formula & space group & system & functional & remark & phonon frequency (below which 50% of the heat is carried) [THz] & phonon mean free path (below which 50% of the heat is carried) [nm] \\
\hline
AlSb & F-43m & P on Al's site, charge +1, 1 unpaired electron, no free-carrier scattering, 1e20 defects/cm³, 300 K, relaxation-time approximation & PBEsol (partly with r2SCAN force constants) + T-matrix and Boltzmann transport & the same calculation in r2SCAN missed its lab check on dopants that give free carriers; the defect's scattering is probably a little low; leaves out scattering by the defect's spin or reorientation; from a small supercell, whose images affect the defect strongly & 1.1 & 260 \\
wurtzite ZnO & P63mc & interstitial Fe, charge +3, 5 unpaired electrons, no free-carrier scattering, 1e20 defects/cm³, 300 K, relaxation-time approximation & HSE06 (partly with r2SCAN force constants) + T-matrix and Boltzmann transport & the same calculation in r2SCAN missed its lab check on dopants that give free carriers; the defect's scattering is probably a little low; leaves out scattering by the defect's spin or reorientation & 1.5 & 88 \\
zinc-blende GaAs & F-43m & Au on Ga's site, neutral, 2 unpaired electrons, 1e20 defects/cm³, 300 K, relaxation-time approximation & r2SCAN + T-matrix and Boltzmann transport & this method missed its lab check; leaves out scattering by the defect's spin or reorientation; rough, as its electronic state depends on the k-points; sensitive to a small gap between the defect's levels & 2.4 & 74 \\
corundum-type gallium oxide & - & Zn atom occupying a Ga lattice site (ZnGa), charge +1, 2 unpaired electrons, no free-carrier scattering, 1e20 defects/cm³, 300 K, relaxation-time approximation & PBEsol (partly with r2SCAN force constants) + T-matrix and Boltzmann transport & the same calculation in r2SCAN missed its lab check on dopants that give free carriers; the defect's scattering is probably a little low; leaves out scattering by the defect's spin or reorientation; the change in the bonds probably reaches beyond the atoms calculated; sensitive to a small gap between the defect's levels & 2.4 & 63 \\
monoclinic hafnium oxide & P2$_{1}$/c, monoclinic & Co atom occupying a Hf lattice site (CoHf), charge -2, 3 unpaired electrons, no free-carrier scattering, 1e20 defects/cm³, 300 K, relaxation-time approximation & PBEsol (partly with r2SCAN force constants) + T-matrix and Boltzmann transport & the same calculation in r2SCAN missed its lab check on dopants that give free carriers; the defect's scattering is probably a little low; leaves out scattering by the defect's spin or reorientation; the host's anharmonic force constants fit less well than usual & 2.1 & 37 \\